crystal; space group; system; method; remark; result
WVS₃Se; No. 156; (0001) plane strained biaxially by +1.5%, remaining dimensions unchanged; HSE06+D3(BJ); -; magnetization M 0.17 Bohr magnetons per atom
ordered Cd₀.₄Hg₀.₄Zn₀.₂S; No. 119; -; PBE0; -; calculated energy band gap 2.14 eV
Ti2CSi; P63/mmc; +1.5% biaxial strain in the (0001) plane; HSE06; -; calculated energy band gap 0.00 eV
MgNb2S6; C2/m; -; MS0; doubtful: it includes the strain energy of another functional's geometry; ΔHf -0.89 eV per atom
ordered PtSe₀.₂₅S₀.₇₅; No. 121; -; r2SCAN; -; "polycrystalline shear modulus in the Voigt-Reuss-Hill approximation 32.21 GPa; Hill-averaged Young's modulus 89.61 GPa; ω_max(Γ) of the simulation cell 441.5 cm-1; Poisson's ratio (Hill) 0.391"
TaO; R-3m; -; HSE06; without LO-TO splitting; ω_max(Γ) 361 cm-1
Mg₅CdSe₆; No. 157; -; PET-OMAD-S (machine-learned potential); -; volume 26.5 A^3/atom
CsBaBr₃; No. 140; -; HISS; -; calculated Eg^dir 5.889 eV